- Sb₃GaSeS₃Te₂ (Cm, #8): HSE06@PBE theoretical energy band gap 0.74 eV